DFT (r2SCAN) predicts that a Ga atom (bonded to 5 O; to 6 O without the defect; 2.49 Å from the defect) at an O vacancy holding one H (charge +1; as H on metal; the missing O was bonded to 1 In, 2 Ga and 1 Zn; nearest metals Ga at 1.9 Å, Zn at 2.1 Å, In at 2.3 Å, Ga at 2.5 Å and Ga at 2.9 Å) in InGaZnO4 (amorphous) (remark: such values missed their lab check; a learned potential made the glass) has a ⁷¹Ga quadrupole coupling constant (C_Q) of 19.0 MHz and an electric-field-gradient (EFG) asymmetry η of 0.43.